Simulation summary

Within r²SCAN, Si2BAs (space group I-42d) is found to have a V_zz at the Si nucleus of -7.20 ×10²¹ V/m², an EFG asymmetry parameter η at the Si site of 0.55, a V_zz at the B nucleus of 0.051 ×10²¹ V/m², an EFG asymmetry parameter η at the B site of 0.00, an abs(C_Q) for B of 0.050 MHz and a max. NQR freq. (B) of 0.025 MHz.
ordered Na2ZnGe0.5Si0.5 (space group Amm2) was studied in r²SCAN, where its number of 3d electrons per zinc atom in filled states equals 10, its band center ε_3d − E_F of occupied Zn states equals -7.52 eV, its number of 4s electrons per germanium atom in filled states equals 1.7, its band center ε_4s − E_F of occupied Ge states equals -7.96 eV, its number of 4p electrons per germanium atom in filled states equals 4.0 and its band center ε_4p − E_F of occupied Ge states equals -1.72 eV.
CeAc(BO3)2 (space group C2/c) was studied in HSE, where its maximum absolute site-projected moment within Ce spheres equals 0.94 μ_B.
Ba2GaSe4 (space group P21/c) was studied in r2SCAN+rVV10, where its B_0 equals 36 GPa.
Within r²SCAN, MgIrSb (space group F-43m) is found to have an ε_2 at 3 eV excluding the intraband (Drude) term of 6.9 and an ε_2 at 5 eV excluding the intraband (Drude) term of 5.3.
Pd2HoSi2 (space group I4/mmm) was studied in r²SCAN, where its resistivity × MFP, worst axis equals 14.5 ×10⁻¹⁶ Ω m².
Within r²SCAN, MnTi2Ge2 (space group P4/mbm) is found to have a V_zz at the Ti nucleus of -0.92 ×10²¹ V/m², an EFG asymmetry parameter η at the Ti site of 0.72, an abs(C_Q) for Ti of 5.52 MHz, a max. NQR freq. (Ti) of 1.12 MHz, a V_zz at the Mn nucleus of -0.32 ×10²¹ V/m² and an EFG asymmetry parameter η at the Mn site of 0.00.
In2RhSc (space group Cmcm) was studied in r²SCAN, where its V_zz at the In nucleus equals -11.0 ×10²¹ V/m², its EFG asymmetry parameter η at the In site equals 0.09, its abs(C_Q) for In equals 205 MHz and its max. NQR freq. (In) equals 34.2 MHz.
AuPtCa6 (space group Amm2) was studied in r²SCAN, where its B_0 equals 28 GPa.
Within r²SCAN, TaNb6Ir (space group Pm-3) is found to have a number of 5d electrons per tantalum atom in filled states of 3.9, a band center ε_5d − E_F of occupied Ta states of -1.84 eV, a number of 4d electrons per niobium atom in filled states of 4.2, a band center ε_4d − E_F of occupied Nb states of -2.05 eV, a number of 5d electrons per iridium atom in filled states of 7.7 and a band center ε_5d − E_F of occupied Ir states of -3.26 eV.
Within r²SCAN, TiNi2Cu (space group Pmmn) is found to have an ε_2 at 0.5 eV excluding the intraband (Drude) term of 40, an ε_2 at 0.75 eV excluding the intraband (Drude) term of 35, an ε_2 at 1 eV excluding the intraband (Drude) term of 35, an ε_2 at 1.25 eV excluding the intraband (Drude) term of 34, an ε_2 at 1.5 eV excluding the intraband (Drude) term of 28 and an ε_2 at 2 eV excluding the intraband (Drude) term of 30.
Within r²SCAN, InZnAuSc (space group F-43m) is found to have a ratio of absorption cross-section to particle volume for a small sphere suspended in water at wavelengths of 400 to 700 nm of 16 μm²/μm³ and a ratio of absorption cross-section to particle volume for a small sphere suspended in water at wavelengths of 700 to 1350 nm of 3.7 μm²/μm³.